Simulation summary

compound & case & theory & remark & mean energy over all O sites, relative to the most stable form found (charge +1) [eV] & standard deviation of the energy over all O sites (charge +1) [eV] \\
\hline
H_i defect in amorphous In-Al-Zn oxide, cation ratio In:Al:Zn = 3:1:2 & S6 (154-atom structural model) & DFT-r2SCAN & a learned potential made the glass; not checked against measurements & 0.60 & 0.36 \\